First-principles data

formula & symmetry & case & theory & remark & result \\
\hline
α-Al2O3 & R-3c & Ge dopant on an Al site paired with a Zr dopant on an Al site (Ge_Al–Zr_Al) & hybrid DFT (HSE06) & - & total magnetisation (charge state +2) 0 Bohr magnetons; total magnetisation (charge state 0) 0 Bohr magnetons; total magnetisation (charge state -1) 1 Bohr magnetons; total magnetisation (charge state -2) 0 Bohr magnetons \\
monoclinic HfO2 & P21/c & F on O's site next to N on O's site & hybrid DFT (HSE06) & - & total magnetisation (charge state +5) 1 Bohr magnetons; total magnetisation (charge state +3) 1 Bohr magnetons; total magnetisation (charge state 0) 0 Bohr magnetons; total magnetisation (charge state -1) 1 Bohr magnetons \\
diamond cubic Si & - & substitutional Al atom paired with a substitutional As atom (Al_Si–As_Si) & hybrid DFT (HSE06) & - & total magnetisation (charge state 0) 0 Bohr magnetons \\
4H-SiC & P6_3mc & B dopant on a C site paired with a N dopant on a C site (B_C–N_C) & hybrid DFT (HSE06) & - & total magnetisation (charge state +1) 1 Bohr magnetons; total magnetisation (charge state 0) 0 Bohr magnetons \\
monoclinic HfZrO4 & Pc & F dopant on an O site paired with a Zr-site vacancy (F_O–V_Zr), ordered alloy & hybrid DFT (HSE06) & F_O–v_Zr(+1) can rearrange into a lower defect; the host may rearrange around F_O–v_Zr(+1); F_O–v_Zr can rearrange into a lower defect & total magnetisation (charge state +1) 0 Bohr magnetons \\
zinc-blende InP & F-43m & C dopant on a P site paired with an interstitial H atom (C_P–H_i) & hybrid DFT (HSE06) & - & total magnetisation (charge state 0) 0 Bohr magnetons \\
monoclinic ZrO2 & P21/c & vacancy of O next to a vacancy of Zr & hybrid DFT (HSE06) & the host may rearrange around v_O–v_Zr(+2); a lower state of v_O–v_Zr(+2) may be missing & total magnetisation (charge state +2) 0 Bohr magnetons \\
wurtzite GaN & - & P dopant on a N site paired with a Sn dopant on a Ga site (P_N–Sn_Ga) & hybrid DFT (HSE06) & - & total magnetisation (charge state +1) 0 Bohr magnetons \\
alpha-quartz SiO2 & P3221 & C on O's site next to Mg on Si's site & hybrid DFT (HSE06) & C_O–Mg_Si(+2) has rearranged away from the named sites; C_O–Mg_Si(+2) may not be converged & total magnetisation (charge state +2) 0 Bohr magnetons \\
monoclinic InGaZnO4 & P2/m & Mg dopant on a Zn site paired with a N dopant on an O site (Mg_Zn–N_O), ordered alloy & hybrid DFT (HSE06) & Mg_Zn–N_O(+5) has rearranged away from the named sites; Mg_Zn–N_O(+5) may not be converged & total magnetisation (charge state +5) 0 Bohr magnetons \\
wurtzite AlN & - & Li dopant on an Al site paired with a Mg dopant on an Al site (Li_Al–Mg_Al) & hybrid DFT (HSE06) & - & total magnetisation (charge state -1) 2 Bohr magnetons; total magnetisation (charge state -2) 1 Bohr magnetons; total magnetisation (charge state -3) 0 Bohr magnetons \\
hexagonal BN & - & Al dopant on a B site paired with a C dopant on a B site (Al_B–C_B) & hybrid DFT (HSE06) & some electrons of Al_B–C_B(-2) may be the host's own; the host may rearrange around Al_B–C_B(-2) & total magnetisation (charge state -2) 1 Bohr magnetons \\
beta-Si3N4 & - & Mg dopant on a Si site paired with a N-site vacancy (Mg_Si–V_N) & hybrid DFT (HSE06) & - & total magnetisation (charge state +1) 0 Bohr magnetons; total magnetisation (charge state -1) 0 Bohr magnetons; total magnetisation (charge state -2) 1 Bohr magnetons; total magnetisation (charge state -3) 0 Bohr magnetons \\
hexagonal GeO2 & - & N dopant on an O site paired with a Si dopant on a Ge site (N_O–Si_Ge) & hybrid DFT (HSE06) & the host may rearrange around N_O–Si_Ge(+2) & total magnetisation (charge state +2) 1 Bohr magnetons \\
hexagonal La2O3 & P-3m1 & N dopant on an O site paired with an Y dopant on a La site (N_O–Y_La) & hybrid DFT (HSE06) & the host may rearrange around N_O–Y_La(+3) & total magnetisation (charge state +3) 2 Bohr magnetons \\
zinc-blende GaAs & F-43m & As on Ga's site next to Sn on Ga's site & hybrid DFT (HSE06) & - & total magnetisation (charge state +3) 0 Bohr magnetons; total magnetisation (charge state +2) 1 Bohr magnetons; total magnetisation (charge state +1) 0 Bohr magnetons; total magnetisation (charge state 0) 1 Bohr magnetons \\